First-principles data

Bis(ethylcyclopentadienyl)ruthenium adsorbed on a full inhibitor layer of CF3COOH (bound by CF3COOH + OH* → C2O2F3* + H2O; 3.4 per nm²), less one molecule per cell, on a-SiO2 with an OH site density of 4.1 sites/nm² (slab cell with a surface area of 1.45 nm²) was studied in transition-state theory on HSE06-D3(BJ)//r²SCAN+rVV10 (remark: not checked against measurements; one patch of a glass that a learned potential made; the slab has a lower form; with estimated vibrations), where its Arrhenius desorption activation energy of the intact molecule at 250 °C equals 0.68 eV, its 150 °C rate constant for desorption as the intact molecule, as log10(k/s⁻¹) equals 10.1, its 250 °C rate constant for desorption as the intact molecule, as log10(k/s⁻¹) equals 11.7 and its 350 °C rate constant for desorption as the intact molecule, as log10(k/s⁻¹) equals 12.7.
Within transition-state theory on optB88-vdW//r²SCAN+rVV10, (cyclopentadienyl)tris(dimethylamido)hafnium adsorbed on a full inhibitor layer of 3-hexyne (bound by hexyne → C6H9* + ½ H2; 3.4 per nm²) on clean W(110) (slab cell with a surface area of 1.48 nm²) (remark: not checked against measurements; with estimated vibrations) is found to have an Arrhenius desorption activation energy of the intact molecule at 250 °C of 0.89 eV, a 150 °C rate constant for desorption as the intact molecule, as log10(k/s⁻¹) of 8.5, a 250 °C rate constant for desorption as the intact molecule, as log10(k/s⁻¹) of 10.6 and a 350 °C rate constant for desorption as the intact molecule, as log10(k/s⁻¹) of 11.9.
H2O adsorbed on a full inhibitor layer of HCOOH (bound by HCOOH + NH2* → CHO2* + NH3; 4.3 per nm²) on non-crystalline Si3N4 with 4.3 surface NH2 and 4.3 surface NH per square nanometer (slab cell with a surface area of 1.16 nm²) was studied in transition-state theory on r²SCAN+rVV10 (remark: this method missed its lab check on layers' densities and losses; one patch of a glass that a learned potential made; the slab has a lower form), where its Arrhenius desorption activation energy of the intact molecule at 250 °C equals 0.46 eV, its log10 of the pre-exponential for desorption of the adsorbed molecule without reaction, in s⁻¹, at 250 °C equals 15.6, its 150 °C rate constant for desorption as the intact molecule, as log10(k/s⁻¹) equals 10.1, its 250 °C rate constant for desorption as the intact molecule, as log10(k/s⁻¹) equals 11.2, its 350 °C rate constant for desorption as the intact molecule, as log10(k/s⁻¹) equals 11.9 and its 450 °C rate constant for desorption as the intact molecule, as log10(k/s⁻¹) equals 12.3.
Bis(ethylcyclopentadienyl)ruthenium adsorbed on a full inhibitor layer of (dimethylamino)trimethylsilane (bound by SiMe3(NMe2) + H* → SiC3H9* + C2H7N; 2.7 per nm²), less one molecule per cell, on a-Al2O3 with an OH site density of 7.2 sites/nm² (slab cell with a surface area of 1.11 nm²) was studied in transition-state theory on r²SCAN+rVV10 (remark: not checked against measurements; one patch of a glass that a learned potential made; the slab has a lower form; with estimated vibrations), where its Arrhenius desorption activation energy of the intact molecule at 250 °C equals 0.81 eV, its log10 of the pre-exponential for desorption of the adsorbed molecule without reaction, in s⁻¹, at 250 °C equals 18.2, its 150 °C rate constant for desorption as the intact molecule, as log10(k/s⁻¹) equals 8.6, its 250 °C rate constant for desorption as the intact molecule, as log10(k/s⁻¹) equals 10.4 and its 350 °C rate constant for desorption as the intact molecule, as log10(k/s⁻¹) equals 11.7.
Within transition-state theory on r²SCAN+rVV10, bis(ethylcyclopentadienyl)ruthenium adsorbed on a full inhibitor layer of methanesulfonic acid (bound by MeSO3H → CH3SO3* + ½ H2; 5.7 per nm²), less one molecule per cell, on clean Ru(0001) (slab cell with a surface area of 1.57 nm²) (remark: not checked against measurements; with estimated vibrations) is found to have an Arrhenius desorption activation energy of the intact molecule at 250 °C of 0.75 eV, a log10 of the pre-exponential for desorption of the adsorbed molecule without reaction, in s⁻¹, at 250 °C of 18.2, a 150 °C rate constant for desorption as the intact molecule, as log10(k/s⁻¹) of 9.3, a 250 °C rate constant for desorption as the intact molecule, as log10(k/s⁻¹) of 11.0 and a 350 °C rate constant for desorption as the intact molecule, as log10(k/s⁻¹) of 12.2.
Within transition-state theory on HSE06-D3(BJ)//r²SCAN+rVV10, methoxo(methyl)bis(methylcyclopentadienyl)hafnium adsorbed on a full inhibitor layer of acetylacetone (enol) (bound by Hacac + OH* → C5H7O2* + H2O; 3.3 per nm²), less one molecule per cell, on a-HfO2 with an OH site density of 6.7 sites/nm² (slab cell with a surface area of 1.19 nm²) (remark: not checked against measurements; one patch of a glass that a learned potential made; with estimated vibrations) is found to have an Arrhenius desorption activation energy of the intact molecule at 250 °C of 0.82 eV, a 150 °C rate constant for desorption as the intact molecule, as log10(k/s⁻¹) of 9.0, a 250 °C rate constant for desorption as the intact molecule, as log10(k/s⁻¹) of 10.9 and a 350 °C rate constant for desorption as the intact molecule, as log10(k/s⁻¹) of 12.1.
Isopropoxodimethylaluminium adsorbed on TiN(111), with a full layer of O in the places of the next N, and H on one O in three (0.93 nm² cell) was studied in transition-state theory on rev-vdW-DF2//r²SCAN+rVV10 (remark: not checked against measurements), where its Arrhenius desorption activation energy of the intact molecule at 250 °C equals 0.51 eV, its 150 °C rate constant for desorption as the intact molecule, as log10(k/s⁻¹) equals 11.8 and its 250 °C rate constant for desorption as the intact molecule, as log10(k/s⁻¹) equals 13.0.
(cyclopentadienyl)tris(dimethylamido)hafnium adsorbed on a full inhibitor layer of pyrrole (bound by pyrrole → C4H4N* + ½ H2; 4.0 per nm²), less one molecule per cell, on clean Cu(111) (slab cell with a surface area of 1.48 nm²) was studied in transition-state theory on r²SCAN+rVV10 (remark: not checked against measurements; with estimated vibrations), where its Arrhenius desorption activation energy of the intact molecule at 250 °C equals 1.06 eV, its log10 of the pre-exponential for desorption of the adsorbed molecule without reaction, in s⁻¹, at 250 °C equals 19.1, its 150 °C rate constant for desorption as the intact molecule, as log10(k/s⁻¹) equals 6.5, its 250 °C rate constant for desorption as the intact molecule, as log10(k/s⁻¹) equals 8.9 and its 350 °C rate constant for desorption as the intact molecule, as log10(k/s⁻¹) equals 10.5.